How well do first-principles methods describe Ba2ZnOsO6 (Fm-3m)?

Lattice constant a: calculated: PBE 8.172 Å | experiment: 8.098 Å (double perovskite)